When orthorhombic NbWMo2S8 (Pmm2) ((010)-plane biaxial strain: -3%, cell clamped out of plane) is calculated with r2SCAN, the density of states within about 0.4 eV of the Fermi level is 0.222 states/eV per atom.